Computed values

InP (space group F-43m) doped with 7.3×10²⁰ cm⁻³ Be occupying 3.7% of the In sublattice, ordered doping with neutral centers, lattice parameters constrained to undoped r2SCAN+rVV10 values, excluding spin-orbit coupling by LAK on r²SCAN geometries (remark: not checked against measurements) => M_rms·V_cell for dopant scattering of holes (q = 0.62 Å⁻¹, states 0.28 eV from E_v) 5 eV Å³